Task: estimate the r2SCAN result for a Fe atom occupying a Si lattice site in Ba3SiO5 in I4/mcm, No. 140 (on 1 of 4 sublattice sites) (remark: doubtful: the run may have ended in a false, metastable or unconverged electronic or spin state).
Answer: substitutional energy 6.06 eV

Q: What does MACE-MPA-0 (machine-learned potential) give for Zn substituting for Cd in CdHg2STe2 in Cm (1 in 6)?
A: The substitutional energy is -0.01 eV.